Computed values

When the band of the O-H stretch of OH bonded to Si (one mode per cell) at the reacting site before the step O-SiH2I* + H2O → O-SiH2(OH)* + HI (earlier: SiH2I2 binds at O-H and loses I as HI) on α-cristobalite SiO2(101) with a single-silanol density of 4.9 nm⁻² (1.6 nm² cell) is calculated with rev-vdW-DF2, the mean length of the stretching bonds is 0.971 Å.